Computed values

10H-zinc sulfide (space group #186), uniaxial [0001] strain of +4.5% by HSE06@PBE => calculated energy band gap 2.9 eV [experiment: unstrained ZnS (zincblende, F-43m): band gap = 3.66 eV (300 K, direct)]
ordered In0.5Al0.5N (space group #156), uniaxial [0001] strain of -0.5% by DFT-LDA => strain-induced change in total energy 0.297 meV atom⁻¹, longitudinal stress in uniaxial tension (+) or compression (−) -1.502 GPa